DFT results

the gas-phase dissociation AcOEt⁺ → OEt + CH3CO⁺ (parent molecule: ethyl acetate) was studied in ωB97M-V//ωB97X-D3(BJ) (remark: not checked against measurements; a structure keeps a stray imaginary mode), where its dissociation energy at 0 K equals 1.19 eV. Within ωB97M-V//ωB97X-D3(BJ), the gas-phase dissociation TeCl(SMe)⁻ → TeCl + SMe⁻ (remark: not checked against measurements) is found to have a dissociation energy at 0 K of 2.18 eV.